With N12, we obtain for Ag1 Bi2 La1 (No. 129) (remark: doubtful: it relaxed to a cell whose proportions differ from the given one's by over 8%) a formation enthalpy of -0.65 eV/atom.
Calculations on Bi1 Sb3 Sc4 Te4 (No. 107) with vdW-DF-C09 (remark: doubtful: it includes the strain energy of another functional's geometry) yield a formation enthalpy of -0.83 eV/atom.
Calculations on Ag2 S1 Sc2 Se3 (No. 5) with PET-OMat-S (machine-learned potential) yield a formation enthalpy of -1.02 eV/atom.
With SCAN+rVV10, we obtain for CaMg2NSb (P4/mmm) a formation enthalpy of -0.91 eV/atom.